TaNbC₂, (110) surface slab, approx. thickness: 11 Å, orientation: {100} (parent cubic basis), substitution: W for outermost Nb / PW91 / calculated energy gap 0.0 eV
L12 AuTi₃ (111), 13.9 Å thick film / r2SCAN / calculated energy gap 0.0 eV [lab value: bulk AuTi3 (A15, Pm-3n): band gap 0 eV (a metal, no gap)]